## rhombohedral BaPdInGa (space group R3m)
optB88-vdW results
density of states within about 0.2 eV of the Fermi level: 0.731 states/eV per atom
mean Fermi velocity: 4.261 10⁵ m/s

## trigonal HfNbSnS6 (space group P312)
DFT-LDA results
density of states within about 0.2 eV of the Fermi level: 0.238 states/eV per atom

## LiZrSe2, film with its surfaces parallel to the (11-20) planes, ≈11 Å thick, Se → Te substitution at the outermost Se sites
r2SCAN meta-GGA results
density of states within about 0.2 eV of the Fermi level: 0.307 states/eV per atom

## (10-10) hexagonal ScCu3Ga2 surface (space group P63/mmc), 3.6-Å-thick slab
DFT-LDA results
remark: doubtful
density of states within about 0.2 eV of the Fermi level: 0.724 states/eV per atom